Simulation summary

reaction Ru(cymene)(chd)* → Ru(cymene)* + chd* on Ru(10-15) precovered with 11.8 H per nm², 1.69 nm² cell, chd: 1,3-cyclohexadiene, cymene: p-cymene | rev-vdW-DF2 (remark: this method missed its lab check on clean surfaces' barriers; an adsorbate's ring lies on the surface, and has nearly left its metal; an adsorbed state may be short-lived; it may split as it lands; the barrier may be far too high, as the path may not begin at the reactant's lowest pose) | activation energy (Ea) relative to the adsorbed reactant state 0.31 eV
the reaction NiCp(NO)* → Ni(Cp)* + NO* on Si-terminated NiSi2(111) precovered with 15.6 Ni per nm², 1.15 nm² cell | optB88-vdW//rev-vdW-DF2 (remark: the same calculation in rev-vdW-DF2 missed its lab check on clean surfaces' barriers) | activation energy (Ea) relative to the adsorbed reactant state 0.88 eV | transition-state energy relative to the gas-phase reactant -1.57 eV
the reaction Rh(CH2CHCHCH2)(Cp)* → Rh(CH2CHCHCH2)* + (Cp)* on Rh(111) precovered with 12.7 H per nm², 1.57 nm² cell | r2SCAN+rVV10//rev-vdW-DF2 (remark: the same calculation in rev-vdW-DF2 missed its lab check on clean surfaces' barriers; an adsorbate's ring lies on the surface, and has nearly left its metal; an adsorbed state may be short-lived; the slab's lower magnetic state isn't used; the top lies below the separated reactants or products) | activation energy (Ea) relative to the adsorbed reactant state -0.03 eV
Si2Cl6* → SiCl2SiCl3* + Cl* elementary reaction on Si-terminated ZrSi2 ((021) facet, axes c < a < b) | optB88-vdW//rev-vdW-DF2 (remark: the same calculation in rev-vdW-DF2 missed its lab check; an adsorbed state has a lower form, perhaps behind a barrier; DFT didn't follow the whole path) | activation energy (Ea) relative to the adsorbed reactant state 0.26 eV